DFT results

r2SCAN+rVV10 run on bare W(110), reaction HfCp(NMe2)3 → C11H22HfN3* + H* (by C-H scission; HfCp(NMe2)3 = (cyclopentadienyl)tris(dimethylamido)hafnium) at a full inhibitor layer of (dimethylamino)dimethyl(octyl)silane (bound by SiMe2(nOct)(NMe2) → SiC11H26N* + CH3*; 1.3 per nm²), 1.48 nm² cell (remark: an unconfirmed saddle) finished: C–H distance between the reacting atoms in the transition state = 1.65 Å, H–W distance between the reacting atoms in the transition state = 1.85 Å, C–W distance between the reacting atoms in the transition state = 2.49 Å
r2SCAN+rVV10 run on bare Cu(111), reaction Ru(EtCp)2 → C14H17Ru* + H* (by C-H scission; Ru(EtCp)2 = bis(ethylcyclopentadienyl)ruthenium) at a full inhibitor layer of 1-hexene (bound by BuCHCH2 → C6H11* + ½ H2; 2.7 per nm²), less one molecule per cell,, 1.48 nm² cell (remark: an unconfirmed saddle) finished: C–H distance between the reacting atoms in the transition state = 1.67 Å, H–Cu distance between the reacting atoms in the transition state = 1.62 Å, C–Cu distance between the reacting atoms in the transition state = 2.98 Å